{"compound": "hexagonal lanthanum sesquioxide", "space_group": "P-3m1, No. 164", "system": "Ti incorporated on the La sublattice, charge +2, spin 1/2, about Cs symmetry", "method": "HSE06", "total lanthanum spin population [electrons]": -0.01, "total oxygen spin population [electrons]": 1.01, "total titanium spin population [electrons]": -0.01}